crystal	symmetry	system	functional	remark	result
(11-20) rhombohedral Ti2WMoC4 surface	R3m, No. 160	4.6 Å film	r2SCAN	-	mean distance to the nearest neighbour 2.073 Å; distance between the film's outermost nuclei 3.254 Å; shortest distance between two atoms 2.030 Å
(110) orthorhombic CaPtP surface	Pmc21, No. 26	3.8 Å film	r2SCAN	-	mean distance to the nearest neighbour 2.425 Å; distance between the film's outermost nuclei 3.248 Å; shortest distance between two atoms 2.270 Å
NbNi3	P63/mmc	(0001) surface, 8.5 Å film	r2SCAN	-	mean distance to the nearest neighbour 2.502 Å; distance between the film's outermost nuclei 6.296 Å; shortest distance between two atoms 2.484 Å
(010) monoclinic Ag2SbF8 surface	C2/m, No. 12	7.7 Å film	r2SCAN	-	mean distance to the nearest neighbour 2.006 Å; distance between the film's outermost nuclei 6.510 Å; shortest distance between two atoms 1.871 Å
(10-11) hexagonal ScFe6Ge6 surface	P6/mmm, No. 191	3.8 Å film	r2SCAN	not the ground state	mean distance to the nearest neighbour 2.442 Å; distance between the film's outermost nuclei 4.605 Å; shortest distance between two atoms 2.399 Å
(010) monoclinic SrZnSn2 surface	P21/m, No. 11	9.0 Å film	r2SCAN	-	mean distance to the nearest neighbour 2.861 Å; distance between the film's outermost nuclei 7.503 Å; shortest distance between two atoms 2.641 Å
Ni5Cu6	C2/m	(001) surface, 10.7 Å film	r2SCAN	-	mean distance to the nearest neighbour 2.430 Å; distance between the film's outermost nuclei 10.08 Å; shortest distance between two atoms 2.396 Å
(010) orthorhombic Mg8Ag2In surface	Imm2, No. 44	7.1 Å film	r2SCAN	-	mean distance to the nearest neighbour 2.832 Å; distance between the film's outermost nuclei 5.831 Å; shortest distance between two atoms 2.741 Å
(110) orthorhombic palladium monosilicide surface	-	4.4 Å film	r2SCAN	-	mean distance to the nearest neighbour 2.350 Å; distance between the film's outermost nuclei 2.826 Å; shortest distance between two atoms 2.323 Å
V8Ru	I4/mmm	(110) surface, 18.8 Å film	r2SCAN	-	mean distance to the nearest neighbour 2.539 Å; distance between the film's outermost nuclei 16.73 Å; shortest distance between two atoms 2.517 Å
(0001) hexagonal AgAl surface	P63/m, No. 176	9.4 Å film	r2SCAN	doubtful: the k-mesh, or the interpolation on it, may be too coarse	mean distance to the nearest neighbour 2.650 Å; shortest distance between two atoms 2.645 Å
Fe3Sn	Pm-3m	(111) surface, 8.6 Å film	PBEsol	-	mean distance to the nearest neighbour 2.511 Å; distance between the film's outermost nuclei 7.200 Å; shortest distance between two atoms 2.404 Å
(100) tetragonal Tb2Ni2Sn surface	P4/mbm, No. 127	7.2 Å film	PBEsol	-	mean distance to the nearest neighbour 2.585 Å; distance between the film's outermost nuclei 5.942 Å; shortest distance between two atoms 2.426 Å
CsAlTe2	I4/mcm	(101) surface, 13.9 Å film	HSE06	-	mean distance to the nearest neighbour 2.870 Å; distance between the film's outermost nuclei 13.02 Å; shortest distance between two atoms 2.456 Å
(010) orthorhombic W3Ag surface	Immm, No. 71	6.6 Å film	r2SCAN	-	mean distance to the nearest neighbour 2.690 Å; distance between the film's outermost nuclei 4.713 Å; shortest distance between two atoms 2.627 Å
(001) monoclinic Ti8Ir2Ga surface	C2/m, No. 12	11.9 Å film	r2SCAN	-	mean distance to the nearest neighbour 2.560 Å; distance between the film's outermost nuclei 11.20 Å; shortest distance between two atoms 2.388 Å